Q: What does B3LYP-D4/C-PCM with 12 explicit outer waters give for [Sn(C6H5N3)(OH)(H2O)2]⁺ dissolved in water (seesaw, singlet, ligand bound by 1 ring N, protonated at ring N; ligand, in any protonation state: benzotriazole)?
A: The ⟨r(Sn–N_ring)⟩ is 2.439 Å, the ⟨r(Sn–O_OH)⟩ is 2.109 Å, the average tin–water bond length is 2.479 Å, the H-bond count with outer waters (solute as donor) is 6 and the number of hydrogen bonds donated to the solute by outer-shell water molecules is 5.

Q: What does B3LYP-D4/C-PCM with 12 explicit outer waters give for [Sn(C6H5N3)(H2O)3]2+ (solvent: water) (seesaw, singlet, ligand bound by 1 ring N, protonated at ring N; ligand, in any protonation state: benzotriazole)?
A: The ⟨r(Sn–N_ring)⟩ is 2.344 Å, the average tin–water bond length is 2.360 Å, the H-bond count with outer waters (solute as donor) is 7 and the number of hydrogen bonds donated to the solute by outer-shell water molecules is 2.